bixbyite In2O3 [#206], gold-on-indium substitution, In site with S6 symmetry, neutral charge state, defect concentration 1 × 10²⁰ cm⁻³ by HSE06 (partly with r²SCAN force constants) + T-matrix and Boltzmann transport (remark: the same calculation in r2SCAN missed its lab check) → decrease in the lattice contribution to the thermal conductivity at 300 K 11 %, increase in thermal resistivity at 300 K 9.3 m K/kW
diamond (C), barium substitutional, charge state +2, 2 unpaired electrons, free-carrier scattering neglected, defect concentration 1 × 10²⁰ cm⁻³ by r²SCAN + T-matrix and Boltzmann transport (remark: this method missed its lab check on dopants that give free carriers; leaves out scattering by the defect's spin or reorientation) → decrease in the lattice contribution to the thermal conductivity at 300 K 83 %, increase in thermal resistivity at 300 K 2.1 m K/kW
InAs, chromium-on-indium substitution, charge state +1, 2 unpaired electrons, free-carrier scattering neglected, defect concentration 1 × 10²⁰ cm⁻³ by r²SCAN + T-matrix and Boltzmann transport (remark: this method missed its lab check on dopants that give free carriers; the defect's scattering is probably a little low; leaves out scattering by the defect's spin or reorientation; the host's gap nearly or wholly closes in this functional) → decrease in the lattice contribution to the thermal conductivity at 300 K 33 %, increase in thermal resistivity at 300 K 20 m K/kW
zinc-blende BP [F-43m], Ni on B's site, charge +1, no free-carrier scattering, 1e20 defects/cm³ by r²SCAN + T-matrix and Boltzmann transport (remark: this method missed its lab check on dopants that give free carriers; rough, as its electronic state depends on the k-points) → decrease in the lattice contribution to the thermal conductivity at 300 K 77 %, increase in thermal resistivity at 300 K 7.1 m K/kW
AlN, gold at an interstitial site, q = +1, defect density 1×10²⁰ cm⁻³, without phonon-carrier scattering, orientational average by HSE06 (partly with r²SCAN force constants) + T-matrix and Boltzmann transport (remark: the same calculation in r2SCAN missed its lab check on dopants that give free carriers; the defect's scattering is probably a little low; rough, as an atom is too loosely held to be harmonic) → decrease in the lattice contribution to the thermal conductivity at 300 K 75 %, increase in thermal resistivity at 300 K 8.7 m K/kW
ZnO, iron at an interstitial site, q = +3, S = 5/2, n_def = 1×10²⁰ cm⁻³, without phonon–carrier scattering, orientational average by r²SCAN + T-matrix and Boltzmann transport (remark: this method missed its lab check on dopants that give free carriers; the defect's scattering is probably a little low; leaves out scattering by the defect's spin or reorientation) → decrease in the lattice contribution to the thermal conductivity at 300 K 58 %, increase in thermal resistivity at 300 K 29 m K/kW
zinc-blende Ge0.5Si0.5 [#216], nitrogen at an interstitial site, ordered approximant, net defect charge +1 e, 1×10²⁶ defects/m³, e-ph scattering omitted by HSE06 (partly with r²SCAN force constants) + T-matrix and Boltzmann transport (remark: the same calculation in r2SCAN missed its lab check on dopants that give free carriers; rough, as its electronic state depends on the k-points; the real, disordered material conducts heat much less well) → decrease in the lattice contribution to the thermal conductivity at 300 K 68 %, increase in thermal resistivity at 300 K 16 m K/kW
rutile SnO2 [#136], lithium at an interstitial site, q = +1, defect density 1×10²⁰ cm⁻³, without phonon-carrier scattering, orientational average by HSE06 (partly with r²SCAN force constants) + T-matrix and Boltzmann transport (remark: the same calculation in r2SCAN missed its lab check on dopants that give free carriers; the defect's scattering is probably a little low) → decrease in the lattice contribution to the thermal conductivity at 300 K 15 %, increase in thermal resistivity at 300 K 3.7 m K/kW
3C-SiC [#216], cobalt-on-carbon substitution, 1×10²⁰ defects per cm³, +2 charge state, spin 1/2, Co relaxed to an interstitial-like position next to its vacated site, excluding scattering by free carriers by PBEsol (partly with r²SCAN force constants) + T-matrix and Boltzmann transport (remark: the same calculation in r2SCAN missed its lab check on dopants that give free carriers; the defect's scattering is probably a little low; leaves out scattering by the defect's spin or reorientation; may not be converged in the phonon mesh; from a small supercell, whose images affect the defect strongly; the force constants are rough; sensitive to a small gap between the defect's levels) → decrease in the lattice contribution to the thermal conductivity at 300 K 69 %, increase in thermal resistivity at 300 K 4.6 m K/kW
β-Ga2O3, bromine-on-oxygen substitution, O_3c site (2 oct. Ga nearest neighbors), charge +1 e, defect conc. 1E20/cm³, w/o free-carrier scattering, directional avg. by PBEsol (partly with r²SCAN force constants) + T-matrix and Boltzmann transport (remark: the same calculation in r2SCAN missed its lab check on dopants that give free carriers; the defect's scattering is probably a little low; probably a little high, from the phonon mesh) → decrease in the lattice contribution to the thermal conductivity at 300 K 19 %, increase in thermal resistivity at 300 K 13 m K/kW
InN, zirconium-on-indium substitution, q = +1, defect density 1×10²⁰ cm⁻³, without phonon-carrier scattering, orientational average by PBEsol (partly with r²SCAN force constants) + T-matrix and Boltzmann transport (remark: the same calculation in r2SCAN missed its lab check on dopants that give free carriers; the defect's scattering is probably a little low; the host's gap nearly or wholly closes in this functional) → decrease in the lattice contribution to the thermal conductivity at 300 K 29 %, increase in thermal resistivity at 300 K 3.6 m K/kW
MgO, aluminum at an interstitial site, charge state +1, free-carrier scattering neglected, defect concentration 1 × 10²⁰ cm⁻³ by HSE06 (partly with r²SCAN force constants) + T-matrix and Boltzmann transport (remark: the same calculation in r2SCAN missed its lab check on dopants that give free carriers; the defect's scattering is probably a little low) → decrease in the lattice contribution to the thermal conductivity at 300 K 45 %, increase in thermal resistivity at 300 K 15 m K/kW
GaN, boron-on-nitrogen substitution, charge state -1, 1 unpaired electron, free-carrier scattering neglected, defect concentration 1×10²⁰ cm⁻³, directionally averaged by r²SCAN + T-matrix and Boltzmann transport (remark: this method missed its lab check on dopants that give free carriers; the defect's scattering is probably a little low; leaves out scattering by the defect's spin or reorientation; the change in the bonds probably reaches beyond the atoms calculated) → decrease in the lattice contribution to the thermal conductivity at 300 K 58 %, increase in thermal resistivity at 300 K 5.6 m K/kW